Simulation summary

compound & space group & case & measured & functional & remark & result \\
\hline
rhombohedral Ti₂AlC & R3m & - & - & GGA-PBEsol & - & near-Fermi-level density of states (DOS, window half-width ≈ 0.2 eV) 0.350 states/eV per atom; mean Fermi velocity ⟨vF⟩ 4.069 10⁵ m/s \\
orthorhombic Ca₃C & Cmme & - & - & r2SCAN+SOC & - & near-Fermi-level density of states (DOS, window half-width ≈ 0.2 eV) 0.782 states/eV per atom \\
rhombohedral Y₂AlCo₃ & R3̄m & - & - & LDA & - & near-Fermi-level density of states (DOS, window half-width ≈ 0.2 eV) 0.925 states/eV per atom \\
β-MoNi₄ & - & - & Ni0.8Mo0.2 (alloy, Fm-3m): Young's modulus 189 GPa (film, electrodeposited, 29 wt% Mo, about 6 nm grains, nanoindentation) & HSE & - & near-Fermi-level density of states (DOS, window half-width ≈ 0.2 eV) 0.616 states/eV per atom; arithmetic mean of the Voigt and Reuss shear moduli 93.53 GPa; modulus of elasticity (Hill average) 248.9 GPa; elastic modulus C11 341.6 GPa; elastic modulus C12 180.8 GPa; elastic modulus C13 209.0 GPa \\
cubic FeCo₂Ga & Fm3̄m & +1.6% (001) biaxial strain & - & LDA & - & near-Fermi-level density of states (DOS, window half-width ≈ 0.2 eV) 0.374 states/eV per atom; mean Fermi velocity ⟨vF⟩ 4.813 10⁵ m/s; electron spin polarization in an energy window around EF 23.38 %; largest single-site spin moment (m_max) 2.665 Bohr magnetons \\
cubic Pd₇Tl & Fm3̄m & - & - & LDA & - & near-Fermi-level density of states (DOS, window half-width ≈ 0.2 eV) 1.366 states/eV per atom \\
bcc yttrium & Im3̄m & under 2 GPa pressure & Y (P63/mmc) at ambient pressure: shear modulus 25 GPa (polycrystal, 298 K); Y (hcp, P63/mmc) at ambient pressure: Young's modulus 64.8 GPa & HSE & - & near-Fermi-level density of states (DOS, window half-width ≈ 0.2 eV) 1.899 states/eV per atom; mean Fermi velocity ⟨vF⟩ 3.310 10⁵ m/s; arithmetic mean of the Voigt and Reuss shear moduli 7.81 GPa; modulus of elasticity (Hill average) 22.13 GPa; elastic modulus C11 47.13 GPa; elastic modulus C12 42.55 GPa \\
orthorhombic Cd₃SnS₃Te & Amm2 & - & - & revTPSS & - & near-Fermi-level density of states (DOS, window half-width ≈ 0.2 eV) 0.130 states/eV per atom \\
tetragonal Ca₂FePbO₆ & I4/m & in the unit cell of Sr₂FePbO₆ & - & vdW-DF-cx & - & near-Fermi-level density of states (DOS, window half-width ≈ 0.2 eV) 0.305 states/eV per atom; electron spin polarization in an energy window around EF -35.36 %; largest single-site spin moment (m_max) 2.409 Bohr magnetons \\
LaTiO3 & P3m1 & on the lattice of LaScO3 & unstrained LaTiO3 (orthorhombic, Pnma): ordered moment 0.46 μB (for Ti) & r²SCAN & - & near-Fermi-level density of states (DOS, window half-width ≈ 0.2 eV) 0.449 states/eV per atom; electron spin polarization in an energy window around EF 100 %; largest single-site spin moment (m_max) 0.913 Bohr magnetons \\
cubic PuOs₂ & Fd3̄m & - & - & optB88-vdW+SOC & - & near-Fermi-level density of states (DOS, window half-width ≈ 0.2 eV) 1.963 states/eV per atom; largest single-site spin moment (m_max) 4.133 Bohr magnetons; largest orbital moment magnitude on any atom 2.253 Bohr magnetons \\
monoclinic FeCo₃Pt₃ & Cm & - & - & HSE & - & near-Fermi-level density of states (DOS, window half-width ≈ 0.2 eV) 0.311 states/eV per atom; electron spin polarization in an energy window around EF -22.00 %; largest single-site spin moment (m_max) 3.414 Bohr magnetons \\
orthorhombic Fe₅Co₂Pt & F222 & in the unit cell of Fe₅Co₂Ni & - & GGA-PBEsol & - & near-Fermi-level density of states (DOS, window half-width ≈ 0.2 eV) 1.500 states/eV per atom; electron spin polarization in an energy window around EF 1.49 %; largest single-site spin moment (m_max) 2.230 Bohr magnetons \\
L12 Ni3Sn & Pm-3m & +1.2% uniaxial strain along [001] & - & LDA & doubtful: the average over energy may be far from the value at the Fermi level itself, and can even change the other way & near-Fermi-level density of states (DOS, window half-width ≈ 0.2 eV) 0.705 states/eV per atom \\
MoRhCo6 & P4/mmm & - & - & PBEsol+SOC & - & near-Fermi-level density of states (DOS, window half-width ≈ 0.2 eV) 1.271 states/eV per atom; largest single-site spin moment (m_max) 1.287 Bohr magnetons; largest orbital moment magnitude on any atom 0.072 Bohr magnetons \\
trigonal RuNi₃Cu₂ & P3m1 & - & - & r²SCAN & - & near-Fermi-level density of states (DOS, window half-width ≈ 0.2 eV) 0.985 states/eV per atom; electron spin polarization in an energy window around EF -37.50 %; largest single-site spin moment (m_max) 0.772 Bohr magnetons \\
hexagonal Sc₆FeSe₂ & P6̄2m & - & - & mBEEF & - & near-Fermi-level density of states (DOS, window half-width ≈ 0.2 eV) 1.072 states/eV per atom \\
tetragonal CoNi₂Ga & P4/mmm & - & - & WC & - & near-Fermi-level density of states (DOS, window half-width ≈ 0.2 eV) 1.075 states/eV per atom; mean Fermi velocity ⟨vF⟩ 2.086 10⁵ m/s; electron spin polarization in an energy window around EF -67.23 %; largest single-site spin moment (m_max) 1.212 Bohr magnetons \\
tetragonal W₄NbMo₅ & P4/mmm & in the unit cell of Ta₄NbMo₅ & - & GGA-PBEsol & doubtful & near-Fermi-level density of states (DOS, window half-width ≈ 0.2 eV) 0.610 states/eV per atom \\
orthorhombic Hf₃NbC₃N & Amm2 & - & - & r²SCAN & - & near-Fermi-level density of states (DOS, window half-width ≈ 0.2 eV) 0.257 states/eV per atom \\
orthorhombic Pd₃S & Cmcm & under uniaxial strain of +3% in the [100] direction & - & HISS & - & near-Fermi-level density of states (DOS, window half-width ≈ 0.2 eV) 0.193 states/eV per atom \\
tetragonal Ta₅W₃ & P4/mmm & under uniaxial strain of -0.8% in the [001] direction & - & GGA-PBEsol & - & near-Fermi-level density of states (DOS, window half-width ≈ 0.2 eV) 0.895 states/eV per atom; strain energy 0.696 meV/atom; uniaxial stress (tension positive) -1.773 GPa \\
monoclinic Ag₂Cu₃CoSn₂ & Pm & under 6 GPa pressure & - & GGA-PBEsol & - & near-Fermi-level density of states (DOS, window half-width ≈ 0.2 eV) 0.490 states/eV per atom \\
NbS2 & P-6m2 & at 2 GPa & - & rev-vdW-DF2 & - & near-Fermi-level density of states (DOS, window half-width ≈ 0.2 eV) 0.897 states/eV per atom; mean Fermi velocity ⟨vF⟩ 2.541 10⁵ m/s \\